DFT results

4H-SiC in P63mc, Ti on Si's site next to interstitial H, on the quasi-cubic site of Si, net spin 1 μB at charge 0 and 0 μB at charge -1, in a metastable form at charge 0
functional: HISS
remark: one charge is never the lowest (negative U); a lower electronic state was found; such values missed their lab check
E_rel (q = 0, from the q = -1 geometry): 1.67 eV
E_rel (q = -1, from the q = 0 geometry): 2.11 eV